Simulation summary

Q: What does HISS give for an O vacancy plus N close to the interface between orthorhombic-phase HfO₂(100) and amorphous SiO₂ (0.3 Å from interface 1, on the orthorhombic HfO₂ side) (remark: one site in one model; a metastable level in HSE06; includes a wider rearrangement of the stack; the same calculation in HSE06 missed its lab check)?
A: The transition level above valence band of orthorhombic HfO2 (+2/+1) is 2.76 eV and the transition level above valence band of orthorhombic HfO2 (+1/0) is 2.58 eV.